Crystal	System	Functional	Remark	Result
Nb-substituted hexagonal MoSi2(10-11) (one Mo site, 2.4 Å below the Si-terminated surface)	-	rev-vdW-DF2	this method missed its lab check on pure metals	ΔE_sub (Nb from Nb(s), Mo to Mo(s)) 0.00 eV; energy of segregation from the corresponding site 4.6 Å deep to this site (negative if favorable) 0.19 eV
single In-for-Ti substitution in the top atomic plane of the Si/Ti-terminated C54-TiSi2(131) slab	a < b < c setting	RPBE on rescaled rev-vdW-DF2 geometries	the same calculation in rev-vdW-DF2 missed its lab check on pure metals	formation energy of substitutional In at the Ti site relative to InH3(g) − 3/2 H2(g) and Ti(s) -0.63 eV; energy of segregation from the corresponding site 4.6 Å deep to this site (negative if favorable) -2.66 eV